Computed values

Calculations on Pb2SrTe2Se [Immm] with LDA (remark: doubtful: it includes the strain energy of another functional's geometry) yield a mixing energy relative to SrPb2Te3 and SrPb2Se3 in the Immm structure of 13.02 meV atom⁻¹.